Computed values

Q: What does r2SCAN+U give for the (010) surface of monoclinic Ba5 Mo2 O10 (Cc) (a half-occupied layer of Ba₄O₂ termination above O)?
A: The calculated band gap at the surface is 1.50 eV.